With DFT (r2SCAN), we obtain for Ag1 In3 (R-3m, rhombohedral) a silver electric field gradient (Vzz) of -5.06 ×10²¹ V/m² and an EFG asymmetry parameter η at the Ag site of 0.00.
Calculations on La2 O7 Pa2 (Fd-3m, cubic) with DFT (r2SCAN) yield an electron effective mass m* of 23.00 m₀.
With hybrid DFT (HSE06), we obtain for I4 Zr1 (C2/c, monoclinic) a calculated smallest valence-to-conduction band separation at the same k-point of 2.56 eV, a calculated band-gap energy (incl. SOC) of 2.26 eV and a calculated direct band gap with SOC of 2.26 eV.
With DFT (r2SCAN), we obtain for Pd2 Si3 (P63/mmc, hexagonal) an average volume per atom of 16 Å3/atom.
Calculations on Ag1 Bi1 Se3 Sr1 (P21/m, monoclinic) with r2SCAN+rVV10 yield a bandgap pressure coefficient αP of 50.0 meV/GPa, a calculated V(dE_g/dV) of -2.21 eV, a calculated hydrostatic deformation potential of the lowest direct gap (dE/d ln V) of -2.83 eV and a B of 44.2 GPa.
With r2SCAN+U, we obtain for Fe2 Na4 O5 (P21/c, monoclinic) a ΔEf of -1.7 eV per atom.
Calculations on Hf4 In2 Zn1 (Cmmm, orthorhombic) with DFT (r2SCAN) yield a N_5d(EF) of Hf in states/(eV·Hf atom) of 0.70, a N_3d(EF) of Zn in states/(eV·Zn atom) of 0.014, a N_5s(EF) of In in states/(eV·In atom) of 0.057 and a N_5p(EF) of In in states/(eV·In atom) of 0.38.
Calculations on Na1 Np1 S4 Tl2 (P2/m, monoclinic) with r2SCAN+rVV10 yield a closest Np–S contact distance of 2.52 Å, a closest Na–S contact distance of 2.80 Å and a closest Tl–S contact distance of 3.07 Å.
With r2SCAN+U, we obtain for Fe1 Mg1 O14 P4 V1 (P1, triclinic) an electron occupation of the 3d subshell per iron atom of 5.6, a VBM-referenced center of mass of the occupied Fe 3d partial DOS of -6.95 eV, an electron occupation of the 3d subshell per vanadium atom of 3.0, a VBM-referenced center of mass of the occupied V 3d partial DOS of -2.03 eV, an electron occupation of the 3p subshell per phosphorus atom of 1.1 and a VBM-referenced center of mass of the occupied P 3p partial DOS of -6.69 eV.
With r2SCAN+rVV10, we obtain for In1 Sb1 Sn1 (P3m1, trigonal) an optical absorption per unit volume of a small spherical particle in water between 400 and 700 nm of 7.1 μm²/μm³ and an optical absorption per unit volume of a small spherical particle in water between 700 and 1350 nm of 1.8 μm²/μm³.
Calculations on Ga1 Mg2 Pt9 (P4/mmm, tetragonal) with DFT (r2SCAN) yield a N_5d(EF) of Pt in states/(eV·Pt atom) of 0.85, a N_4s(EF) of Ga in states/(eV·Ga atom) of 0.12 and a N_4p(EF) of Ga in states/(eV·Ga atom) of 0.15.
Calculations on GaC4N2H4I3 (P-1, triclinic) with r2SCAN+rVV10 yield an electron occupation of the 2p subshell per nitrogen atom of 3.2, a VBM-referenced center of mass of the occupied N 2p partial DOS of -4.55 eV, an electron occupation of the 1s subshell per hydrogen atom of 0.6, a VBM-referenced center of mass of the occupied H 1s partial DOS of -6.18 eV, an electron occupation of the 5p subshell per iodine atom of 5.3 and a VBM-referenced center of mass of the occupied I 5p partial DOS of -1.05 eV.
Calculations on La2CoGa (P21/m) with DFT (r2SCAN) yield a cobalt electric field gradient (Vzz) of -5.78 ×10²¹ V/m², an EFG asymmetry parameter η at the Co site of 0.33, a Co quadrupolar coupling constant CQ (absolute value) of 58.7 MHz, a highest Co NQR frequency of 12.4 MHz, a gallium electric field gradient (Vzz) of 4.34 ×10²¹ V/m² and an EFG asymmetry parameter η at the Ga site of 0.61.
With DFT (r2SCAN), we obtain for H2 O3 P1 Rb1 Se1 (Cm, monoclinic) a closest H–O contact distance of 1.01 Å, a closest P–O contact distance of 1.52 Å, a closest P–Se contact distance of 2.13 Å and a closest Rb–O contact distance of 3.09 Å.
With DFT (r2SCAN), we obtain for Ca2Zn12Ga5 (R-3m) an optical absorption per unit volume of a small spherical particle in water between 400 and 700 nm of 7.5 μm²/μm³ and an optical absorption per unit volume of a small spherical particle in water between 700 and 1350 nm of 2.3 μm²/μm³.
With DFT (r2SCAN), we obtain for full-Heusler Fe2CrSi a modulus of elasticity in shear of 167 GPa, an elastic modulus (E) of 413 GPa, a lateral contraction ratio ν of 0.23, a crystal density of 7.42 g/cm3, a B of 258 GPa and an AU of 0.09.